First-principles data

[PBE] Mo3B2 in P4/mbm, P incorporated on the B sublattice, 1 out of 12: near-Fermi-level density of states (DOS, window half-width ≈ 0.4 eV) = 0.572 states/eV per atom
[BLYP] γ-TiCu in P4/nmm, (101) surface, 8.3 Å film: theoretical band-gap energy = 0.00 eV